Simulation summary

an N vacancy near the interface of Si3N4 on the polar faces of GaN, 4.0 Å into the amorphous Si3N4 from interface 2, the N face, (000-1), of GaN against Si3N4, at a site bonded to 3 Si by TASK (remark: one site in one model; shallow levels aren't counted; the defect moves or rebonds away from this site) → lowest-energy charge state with the Fermi level at the GaN valence band edge 3 e, q (EF at GaN CBM) -1 e
O vacancy in the near-interface region of SiO2 on polar-face GaN, 5.8 Å into amorphous SiO2 from interface 1 (Ga face, (0001), of GaN), site bonded to 2 Si by HISS (remark: one site in one model; shallow levels aren't counted) → lowest-energy charge state with the Fermi level at the GaN valence band edge 2 e, q (EF at GaN CBM) 0.00 e
an N vacancy near the interface of pseudomorphic Al0.25Ga0.75N on GaN(0001), 4.2 Å into the GaN from interface 1, the Ga face, (0001), of GaN against Al0.25Ga0.75N, at a site bonded to 4 Ga by TASK (remark: one site in one model; shallow levels aren't counted) → lowest-energy charge state with the Fermi level at the GaN valence band edge 1 e, q (EF at GaN CBM) -1 e